Computed values

| Crystal | Symmetry | Functional | E$_{form}$ [eV/atom] |
|---|---|---|---|
| Bi$_{6}$TiO$_{8}$(PO$_{4}$)$_{2}$ | No. 5 | r2SCAN+rVV10 | -2.01 |